Compound	System	Functional	Remark	⁶⁷Zn NQCC (C_Q) [MHz]
a-Ga-Zn-O (cation ratio Ga:Zn = 1:5)	Zn atom (bonded to 4 O; to 5 O without the defect; 3.90 Å from the defect) at interstitial H (charge -1; as a hydroxyl; nearest metals Zn at 2.3 Å, Zn at 2.4 Å, Zn at 2.5 Å, Ga at 2.5 Å and Zn at 2.7 Å)	LAK on r2SCAN geometries	such values missed their lab check; a learned potential made the glass; metals trap two of the electrons, and in HSE06 such forms are almost never as stable as charge +1; includes a lasting rearrangement of the glass	-18.2